1. Ge2TeSe (R3m), at 600 K: r²SCAN+rVV10 κL,a 1.9 W/(m K), κ_lat (b axis) 1.9 W/(m K), phonon thermal conductivity parallel to c 0.36 W/(m K)
2. Ca2(CN2)F2 (P-3m1), at 300 K: r2SCAN meta-GGA κL,a 8.4 W/(m K), κ_lat (b axis) 8.4 W/(m K), phonon thermal conductivity parallel to c 4.8 W/(m K)